Calculations on Y2AuZn16 (space group R3m, No. 160) with r2SCAN meta-GGA yield an Y 4d partial density of states at the Fermi level per eV per Y atom of 0.82, an Au 5d partial density of states at the Fermi level per eV per Au atom of 0.054 and a Zn 3d partial density of states at the Fermi level per eV per Zn atom of 0.006.
Calculations on Zr3Pt12Ga (space group P4/mmm) with r2SCAN meta-GGA yield a Zr 4d partial density of states at the Fermi level per eV per Zr atom of 0.067, a Pt 5d partial density of states at the Fermi level per eV per Pt atom of 0.34, a Ga 4s partial density of states at the Fermi level per eV per Ga atom of 0.014 and a Ga 4p partial density of states at the Fermi level per eV per Ga atom of 0.057.
With r²SCAN+U, we obtain for Sr4CmTi5O15 (space group C2/m, No. 12) a Sr 4d partial density of states at the Fermi level per eV per Sr atom of 0.020, a Cm 6d partial density of states at the Fermi level per eV per Cm atom of 0.025, a Cm 5f partial density of states at the Fermi level per eV per Cm atom of 0.13, a Ti 3d partial density of states at the Fermi level per eV per Ti atom of 0.63 and an O 2p partial density of states at the Fermi level per eV per O atom of 0.013.
With r²SCAN+U, we obtain for K2Na2NbW3O12 (space group Pmm2, No. 25) a Nb 4d partial density of states at the Fermi level per eV per Nb atom of 0.16, a W 5d partial density of states at the Fermi level per eV per W atom of 0.27 and an O 2p partial density of states at the Fermi level per eV per O atom of 0.031.
With r2SCAN meta-GGA, we obtain for Au3Al2 (space group Pnma, No. 62) an Au 5d partial density of states at the Fermi level per eV per Au atom of 0.052 and an Al 3p partial density of states at the Fermi level per eV per Al atom of 0.26.
With r2SCAN meta-GGA, we obtain for BaRh2SnP (space group I4mm, No. 107) a Ba 5d partial density of states at the Fermi level per eV per Ba atom of 0.52, a Rh 4d partial density of states at the Fermi level per eV per Rh atom of 0.30, a Sn 5s partial density of states at the Fermi level per eV per Sn atom of 0.037, a Sn 5p partial density of states at the Fermi level per eV per Sn atom of 0.40 and a P 3p partial density of states at the Fermi level per eV per P atom of 0.22.
Calculations on Cu3TiTe3Se (space group R3m, No. 160) with r²SCAN+rVV10 yield a Cu 3d partial density of states at the Fermi level per eV per Cu atom of 0.65, a Ti 3d partial density of states at the Fermi level per eV per Ti atom of 1.18, a Te 5s partial density of states at the Fermi level per eV per Te atom of 0.005, a Te 5p partial density of states at the Fermi level per eV per Te atom of 1.17 and a Se 4p partial density of states at the Fermi level per eV per Se atom of 0.55.
With r2SCAN meta-GGA, we obtain for MnCu6Au5 (space group Immm, No. 71) a Mn 3d partial density of states at the Fermi level per eV per Mn atom of 0.45, a Cu 3d partial density of states at the Fermi level per eV per Cu atom of 0.11 and an Au 5d partial density of states at the Fermi level per eV per Au atom of 0.088.
Calculations on ScNi2In (space group P6_3/mmc, No. 194) with r2SCAN meta-GGA yield a Sc 3d partial density of states at the Fermi level per eV per Sc atom of 0.78, a Ni 3d partial density of states at the Fermi level per eV per Ni atom of 0.60, an In 5s partial density of states at the Fermi level per eV per In atom of 0.041 and an In 5p partial density of states at the Fermi level per eV per In atom of 0.67.
With r2SCAN meta-GGA, we obtain for Y4PdSn3 (space group Pmm2) an Y 4d partial density of states at the Fermi level per eV per Y atom of 0.78, a Pd 4d partial density of states at the Fermi level per eV per Pd atom of 0.14, a Sn 5s partial density of states at the Fermi level per eV per Sn atom of 0.011 and a Sn 5p partial density of states at the Fermi level per eV per Sn atom of 0.39.
With r2SCAN meta-GGA, we obtain for Sc6Ag5Sn (space group Immm) a Sc 3d partial density of states at the Fermi level per eV per Sc atom of 1.01, an Ag 4d partial density of states at the Fermi level per eV per Ag atom of 0.071, a Sn 5s partial density of states at the Fermi level per eV per Sn atom of 0.018 and a Sn 5p partial density of states at the Fermi level per eV per Sn atom of 0.24.
Calculations on Ca2NiPt3As4 (space group P-4m2, No. 115) with r2SCAN meta-GGA yield a Ca 3d partial density of states at the Fermi level per eV per Ca atom of 0.28, a Ni 3d partial density of states at the Fermi level per eV per Ni atom of 1.12, a Pt 5d partial density of states at the Fermi level per eV per Pt atom of 0.36, an As 4s partial density of states at the Fermi level per eV per As atom of 0.058 and an As 4p partial density of states at the Fermi level per eV per As atom of 0.43.